First-principles data

Ca3YPt8 (space group R3m, No. 160) by r2SCAN meta-GGA → density of electronic states at εF 0.87 per eV per atom
TaIrPd (space group Cmcm, No. 63) by r2SCAN meta-GGA → density of electronic states at εF 0.32 per eV per atom
Ca3Cu2Zn2Si4 (space group Immm, No. 71) by r2SCAN meta-GGA → density of electronic states at εF 0.30 per eV per atom
UPtGa5 (space group P4/mmm, No. 123) by r2SCAN meta-GGA → density of electronic states at εF 0.41 per eV per atom
ScHf2Co9 (space group R-3m, No. 166) by r2SCAN meta-GGA → density of electronic states at εF 0.98 per eV per atom
KH2C10O8S4 (space group P-1) by r2SCAN meta-GGA → density of electronic states at εF 0.10 per eV per atom
RbNa2Te4 (space group C2/c, No. 15) by r2SCAN+rVV10 → density of electronic states at εF 0.34 per eV per atom
SrCuZn2 (space group R-3m, No. 166) by r2SCAN meta-GGA → density of electronic states at εF 0.49 per eV per atom